formula	space group	system	method	result
monoclinic Be2Si2As3P	C2	As on the P site, in the growth that favours it most	r2SCAN with HSE06 band edges	E_f(q = 0, EF = E_VBM) -0.01 eV
M-type gadolinium orthotantalate	C2/c	(110) slab, top layer GdO, then O, from the bulk band edges	r2SCAN meta-GGA	electron affinity χ 0.96 eV